| crystal | theory | remark | rate per path of hopping along the step's foot (25 °C) [s⁻¹] | rate per path of hopping along the step's foot (100 °C) [s⁻¹] | rate per path of hopping along the step's foot (250 °C) [s⁻¹] | rate per path of hopping along the step's foot (400 °C) [s⁻¹] |
|---|---|---|---|---|---|---|
| single Rh adatom at an A-type step on Rh(111) with 50% Co in the edge row, at every other site | transition-state theory on RPBE with PBEsol's prefactor | the same calculation in r2SCAN+rVV10 missed its lab check on barriers; the added element's arrangement is assumed | 1.3 | 450 | 370000 | 1.5e+07 |
| one adsorbed Cu atom at a step along the close-packed direction of Cu(100) with an alternating Cu–Ni edge | transition-state theory on RPBE with r2SCAN+rVV10's prefactor | the same calculation in r2SCAN+rVV10 missed its lab check on barriers; the added element's arrangement is assumed | 1.2e+07 | 1.5e+08 | 2.8e+09 | 1.4e+10 |
| isolated Ir adatom at a close-packed step of the Ir(100) surface | transition-state theory on r2SCAN+rVV10 | this method missed its lab check on barriers | 8.7e-07 | 0.0049 | 92 | 21000 |
| a single Au adatom at an A step (with a square microfacet) of Al(111) | transition-state theory on r2SCAN+rVV10 | this method missed its lab check on barriers | 6200 | 330000 | 3.1e+07 | 3.8e+08 |
| single Ir atom adsorbed at the B step edge (triangular microfacet) of Ru(0001) | transition-state theory on r2SCAN+rVV10 with PBEsol's prefactor | this method missed its lab check on barriers; the slab's magnetism may be an artefact | 0.017 | 11 | 16000 | 880000 |
| single Ni adatom at a square-microfacet (A-type) step on the Co(0001) surface | transition-state theory on r2SCAN+rVV10 with RPBE's prefactor | this method missed its lab check on barriers | 520000 | 1.3e+07 | 4.8e+08 | 3.6e+09 |
| lone Sb adatom at a step of Mo(110) whose edge runs along a close-packed row | transition-state theory on RPBE with r2SCAN+rVV10's prefactor | the same calculation in r2SCAN+rVV10 missed its lab check on barriers | 50000 | 1.7e+06 | 8.9e+07 | 8.1e+08 |
| a single Ru adatom at a B step (with a triangular microfacet) of Ni(111) | transition-state theory on r2SCAN+rVV10 with RPBE's prefactor | this method missed its lab check on barriers; the adatom is metastable, as it's lower once it enters or rearranges the surface | 11000 | 520000 | 3.9e+07 | 4.3e+08 |
| lone Cu adatom at a step of W(110) whose edge runs along a close-packed row | transition-state theory on RPBE with r2SCAN+rVV10's prefactor | the same calculation in r2SCAN+rVV10 missed its lab check on barriers | 1.5e+07 | 1.7e+08 | 2.8e+09 | 1.3e+10 |
| single Cu atom adsorbed at the B step edge (triangular microfacet) of Pt(111) | transition-state theory on RPBE with PBEsol's prefactor | the same calculation in r2SCAN+rVV10 missed its lab check on barriers; the program warned about an electronic state | 1.9e+08 | 1.2e+09 | 1e+10 | 3.3e+10 |
| one adsorbed Ag atom at an A-type step (square, {100}-like step face) on Ag(111) | transition-state theory on RPBE with r2SCAN+rVV10's prefactor | the same calculation in r2SCAN+rVV10 missed its lab check on barriers | 6.6e+08 | 3.5e+09 | 2.3e+10 | 6.6e+10 |
| a single Au adatom at an A step (with a square microfacet) of Au(111) | transition-state theory on r2SCAN+rVV10 | this method missed its lab check on barriers | 14000 | 650000 | 5.1e+07 | 5.7e+08 |